Computed values

1. Al3AsSb2 (space group Imm2): LDA (remark: without LO-TO splitting) top zone-centre optical mode 348 cm⁻¹
2. trigonal BGaIn2N4 (space group P3m1): PBEsol effective mass of electrons 0.10 m₀